Simulation summary

formula & space group & case & method & remark & result \\
\hline
hydroxylated (010) face of beta-Ga2O3 bearing 5.8 terminal and 5.8 bridging OH groups per square nanometer & - & F atom (bonded to Mo; F-Mo 1.83 Å; one of 2 alike) of intact adsorbed MoF6, coverage 0.73 per nm² & r²SCAN on r²SCAN+rVV10 geometries & at best metastable, as a reacted form is lower; a bond of the surface opens & ground-state q_Bader(F) -0.53 e; spread of the F 1s initial-state shifts across like atoms (highest minus lowest) 0.19 eV \\
clean (101) face of TiO2 in the anatase structure & - & F atom (in C4F6; bonded to C, and to Ti of the surface; F-C 1.32 Å, F-surface Ti 2.55 Å) of reacted hexafluorobutadiene (rearranged), coverage 0.86 per nm² & r²SCAN on r²SCAN+rVV10 geometries & other products may be lower & ground-state q_Bader(F) -0.68 e; atoms-in-molecules (AIM) charge on F with the core vacancy present and its charge counted 0.04 e; extra electrons in the adsorbate's Bader volumes with the core hole relative to the ground state (overestimate of charge transfer) 0.08 \\
MoP & P-6m2 & F trapped at a vacancy of P, F next to 6 Mo and 1 P & r²SCAN & - & q_Bader(F) -0.78 e; Bader atomic volume of fluorine 9.7 Å^3 \\
Si(100)-(2×1):F with F–Si–Si–F dimers & - & surface F atom (bonded to Ta of the adsorbate; 0.9 Å above the adsorbate-free surface's top heavy atom) beside reacted Ta(NMe2)5 (split into C8H24FN4Ta (with F from the slab, with no bond to the surface) and C2H6N (on Si)), coverage 0.85 per nm² & r²SCAN on r²SCAN+rVV10 geometries & other products may be lower & ground-state q_Bader(F) -0.72 e; atoms-in-molecules (AIM) charge on F with the core vacancy present and its charge counted 0.00 e \\
single F atom inserted into amorphous W64B20N16 & - & in one cell, at the most stable site, with nearby atoms W 2.12, W 2.25, W 2.39 Å away & r²SCAN & a most stable site has a host atom moved to another place, and a lower one may have been missed; a learned potential made the glass & Bader atomic charge q(F) -0.80 e; rough estimate of the partial volume of fluorine 5.0 Å^3; largest single-atom displacement in the host matrix (species: N) 1.88 Å \\
hydroxylated m-HfO2(001) at a bridging OH coverage of 7.6 nm⁻² & - & F atom (in F5Mo; bonded to Mo; accepting an H bond from O; one of 4 alike) of reacted MoF6 (split into F5MoO (with O from the slab, on Hf) and F (on Hf)), coverage 0.95 per nm² & r²SCAN on r²SCAN+rVV10 geometries & other products may be lower & ground-state q_Bader(F) -0.62 e; atoms-in-molecules (AIM) charge on F with the core vacancy present and its charge counted 0.04 e; extra electrons in the adsorbate's Bader volumes with the core hole relative to the ground state (overestimate of charge transfer) 0.23; spread of the F 1s initial-state shifts across like atoms (highest minus lowest) 0.10 eV \\
hydroxylated hexagonal La2O3(0001) with a surface OH concentration of 10.0 × 10¹⁴ cm⁻² & - & F atom (bonded to La of the surface; accepting 3 H bonds from O) of reacted XeF2 (split into Xe (with no bond to the surface) and 2 × F (on La)), coverage 0.83 per nm² & r²SCAN on r²SCAN+rVV10 geometries & one of several forms of this termination; the surface is metastable, as it has a lower form; other products may be lower & ground-state q_Bader(F) -0.82 e \\
bare Cu(100) & - & F atom (bonded to 2 Cu of the surface; one of 2 alike) of reacted XeF2 (split into Xe (on Cu) and 2 × F (on Cu)), coverage 0.99 per nm² & r²SCAN on r²SCAN+rVV10 geometries & other products may be lower & ground-state q_Bader(F) -0.70 e; atoms-in-molecules (AIM) charge on F with the core vacancy present and its charge counted -0.04 e; extra electrons in the adsorbate's Bader volumes with the core hole relative to the ground state (overestimate of charge transfer) 0.38 \\